First-principles data

w-AlN
functional: PBEsol
conduction-band effective mass: 0.29 m_0

CsN3 [No. 123]
functional: r²SCAN
conduction-band effective mass: 0.69 m_0

m-Li2ZrO3, +1% biaxial strain parallel to (001), zero out-of-plane strain
functional: PBE
conduction-band effective mass: 0.79 m_0

ordered Ge1.5Si1.5N4 [No. 146], sheared by +1.5% between the [0001] and [11-20] axes
functional: AM05
conduction-band effective mass: 0.40 m_0

SnGeSi2O8 [No. 47]
functional: PBE
conduction-band effective mass: 0.28 m_0

Ba2Bi2O5 [No. 14], -2.4% (001) biaxial strain
functional: r²SCAN
conduction-band effective mass: 0.63 m_0

Ca4ZnO5 [No. 139]
functional: PBE
conduction-band effective mass: 0.46 m_0

RuS2 [No. 205], lattice parameters set to FeS2 values
functional: PBEsol
conduction-band effective mass: 0.30 m_0

LiBS2 [No. 160], at 4 GPa
functional: AM05
conduction-band effective mass: 0.43 m_0

ordered Cd0.2Zn0.8O [No. 119]
functional: AM05
conduction-band effective mass: 0.10 m_0

Y2GeMoS8 [No. 119]
functional: PBEsol
conduction-band effective mass: 0.51 m_0

HfZrO4 [P21/m], +1% biaxial strain in the (001) plane
functional: PBE
conduction-band effective mass: 0.86 m_0